Calculated properties

We ran r2SCAN+rVV10 on the P_Te defect in alpha-molybdenum ditelluride and found that its unpaired electrons (charge 0) is 1, its unpaired electrons (charge -1) is 0.0 and its local moment on the P atom (charge 0, in its PAW sphere) is 0.12 μB.

When the Li_i defect in t-zirconium dioxide is calculated with DFT (r2SCAN) (remark: a lower state may be missing), the unpaired electrons (charge +1) is 0.0 and the unpaired electrons (charge 0) is 1.

When the Ca_C defect in carbon (C) (Fd-3m, cubic) is calculated with DFT (r2SCAN) (remark: the spin is unsure), the unpaired electrons (charge +2) is 2, the unpaired electrons (charge +1) is 1, the unpaired electrons (charge -1) is 1, the unpaired electrons (charge -2) is 0.0, the local moment on the Ca atom (charge +2, in its PAW sphere) is 0.22 μB and the local moment on the Ca atom (charge +1, in its PAW sphere) is 0.12 μB.

We ran r2SCAN+rVV10 on the Co_In defect in indium(III) arsenide (InAs) and found that its unpaired electrons (charge 0) is 2, its unpaired electrons (charge -1) is 3, its local moment on the Co atom (charge 0, in its PAW sphere) is 2.13 μB and its local moment on the Co atom (charge -1, in its PAW sphere) is 2.27 μB.

We ran DFT (r2SCAN) on the B_O defect in ordered Hf0.5Zr0.5O2 (P21, monoclinic) (an ordered alloy, on the 2a site with 2 Zr + 1 Hf + 1 O neighbours at a mean 2.21 Å) and found that its unpaired electrons (charge +3) is 0.0, its unpaired electrons (charge +2) is 1, its unpaired electrons (charge +1) is 0.0, its unpaired electrons (charge 0) is 1, its unpaired electrons (charge -1) is 0.0 and its unpaired electrons (charge -3) is 0.0.

We ran DFT (r2SCAN) on the Rh_Mg defect in magnesia (MgO) (remark: the spin is unsure) and found that its unpaired electrons (charge +3) is 2, its unpaired electrons (charge +2) is 1, its unpaired electrons (charge +1) is 0.0, its unpaired electrons (charge 0) is 1, its unpaired electrons (charge -1) is 2 and its local moment on the Rh atom (charge +3, in its PAW sphere) is 1.10 μB.

We ran DFT (r2SCAN) on the Zr_Al defect in zincblende aluminium phosphide and found that its unpaired electrons (charge +1) is 0.0 and its unpaired electrons (charge 0) is 1.

We ran DFT (r2SCAN) on the B_N defect in tantalum(V) nitride (Ta3N5) (Cmcm, orthorhombic) (on the 4c site with 4 Ta neighbours at a mean 2.14 Å) and found that its unpaired electrons (charge +5) is 1, its unpaired electrons (charge +2) is 0.0, its unpaired electrons (charge -2) is 0.0 and its local moment on the B atom (charge +5, in its PAW sphere) is 0.00 μB.

We ran r2SCAN+rVV10 on the Zr_B defect in hexagonal boron nitride (remark: the spin is unsure) and found that its unpaired electrons (charge +1) is 0.0, its unpaired electrons (charge 0) is 1, its unpaired electrons (charge -1) is 2, its local moment on the Zr atom (charge 0, in its PAW sphere) is 0.44 μB and its local moment on the Zr atom (charge -1, in its PAW sphere) is 0.69 μB.

When the C_i defect in ordered Ge0.25Si0.75 (P-4m2, tetragonal) (an ordered alloy) is calculated with DFT (r2SCAN) (remark: the spin is unsure; a lower state may be missing), the unpaired electrons (charge +1) is 1, the unpaired electrons (charge 0) is 0.0, the unpaired electrons (charge -1) is 1, the local moment on the C atom (charge +1, in its PAW sphere) is 0.30 μB and the local moment on the C atom (charge -1, in its PAW sphere) is 0.02 μB.

When the La_Si defect in zircon (ZrSiO4) is calculated with DFT (r2SCAN) (remark: the spin is unsure), the unpaired electrons (charge +3) is 2, the unpaired electrons (charge +1) is 0.0, the unpaired electrons (charge 0) is 1, the unpaired electrons (charge -1) is 0.0 and the local moment on the La atom (charge +3, in its PAW sphere) is 0.12 μB.

When the Ga_Si defect in silicon (Si) is calculated with DFT (r2SCAN), the unpaired electrons (charge 0) is 1, the unpaired electrons (charge -1) is 0.0 and the local moment on the Ga atom (charge 0, in its PAW sphere) is 0.05 μB.

We ran DFT (r2SCAN) on Co on Ga's site in zinc-blende GaP (F-43m) and found that its unpaired electrons (charge +2) is 0.0, its unpaired electrons (charge 0) is 2, its unpaired electrons (charge -1) is 3, its unpaired electrons (charge -2) is 2, its local moment on the Co atom (charge 0, in its PAW sphere) is 1.87 μB and its local moment on the Co atom (charge -1, in its PAW sphere) is 2.12 μB.

When Cr on Ga's site in GaAl7N8 (Cm) (an ordered alloy) is calculated with DFT (r2SCAN), the unpaired electrons (charge +3) is 0.0, the unpaired electrons (charge +2) is 1, the unpaired electrons (charge +1) is 2, the unpaired electrons (charge 0) is 3, the unpaired electrons (charge -1) is 4 and the unpaired electrons (charge -2) is 5.

We ran DFT (r2SCAN) on the B_i defect in B-tantala (remark: a lower state may be missing) and found that its unpaired electrons (charge +3) is 0.0 and its unpaired electrons (charge +2) is 1.

When the Cr_C defect in 4H-silicon carbide (P63mc, hexagonal) (on the 2a site with 4 Si neighbours at a mean 1.89 Å) is calculated with DFT (r2SCAN), the unpaired electrons (charge +3) is 1, the unpaired electrons (charge +1) is 3, the unpaired electrons (charge 0) is 2, the unpaired electrons (charge -1) is 1, the local moment on the Cr atom (charge +3, in its PAW sphere) is 0.76 μB and the local moment on the Cr atom (charge +1, in its PAW sphere) is 2.07 μB.

We ran DFT (r2SCAN) on Ce on Al's site in wurtzite AlN (P63mc) (remark: the spin is unsure) and found that its unpaired electrons (charge +1) is 0.0, its unpaired electrons (charge 0) is 1, its unpaired electrons (charge -1) is 2, its local moment on the Ce atom (charge 0, in its PAW sphere) is 0.85 μB and its local moment on the Ce atom (charge -1, in its PAW sphere) is 1.23 μB.

We ran DFT (r2SCAN) on O on As's site in zinc-blende GaAs (F-43m) and found that its unpaired electrons (charge +1) is 0.0, its unpaired electrons (charge 0) is 1, its unpaired electrons (charge -1) is 0.0 and its local moment on the O atom (charge 0, in its PAW sphere) is 0.06 μB.

When the Si_O defect in YAG (yttrium aluminum garnet) (Ia-3d, cubic) is calculated with DFT (r2SCAN), the unpaired electrons (charge +6) is 0.0, the unpaired electrons (charge +4) is 0.0, the unpaired electrons (charge +2) is 0.0, the unpaired electrons (charge 0) is 0.0, the unpaired electrons (charge -1) is 1 and the unpaired electrons (charge -2) is 0.0.

We ran DFT (r2SCAN) on C on O's site in cubic Sc2O3 (Ia-3) (remark: the spin is unsure) and found that its unpaired electrons (charge +4) is 0.0, its unpaired electrons (charge +3) is 1, its unpaired electrons (charge +2) is 2, its unpaired electrons (charge +1) is 1, its unpaired electrons (charge 0) is 0.0 and its unpaired electrons (charge -1) is 1.

We ran DFT (r2SCAN) on the N_O defect in α-quartz silicon dioxide (remark: the spin is unsure) and found that its unpaired electrons (charge +1) is 2, its unpaired electrons (charge 0) is 1, its unpaired electrons (charge -1) is 0.0, its local moment on the N atom (charge +1, in its PAW sphere) is 1.16 μB and its local moment on the N atom (charge 0, in its PAW sphere) is 0.57 μB.

When Ge-site vanadium in rhombohedral germanium monotelluride is calculated with r2SCAN+rVV10, the unpaired electrons (charge 0) is 3 and the local moment on the V atom (charge 0, in its PAW sphere) is 2.61 μB.

When H on As's site in zinc-blende AlAs (F-43m) is calculated with DFT (r2SCAN), the unpaired electrons (charge +2) is 0.0, the unpaired electrons (charge 0) is 0.0, the unpaired electrons (charge -1) is 1, the unpaired electrons (charge -2) is 0.0 and the local moment on the H atom (charge -1, in its PAW sphere) is -0.01 μB.

When interstitial Au in monoclinic HfO2 (P21/c) is calculated with DFT (r2SCAN) (remark: the spin is unsure; a lower state may be missing), the unpaired electrons (charge +3) is 0.0, the unpaired electrons (charge +2) is 1, the unpaired electrons (charge +1) is 0.0, the unpaired electrons (charge -1) is 0.0 and the local moment on the Au atom (charge +2, in its PAW sphere) is 0.42 μB.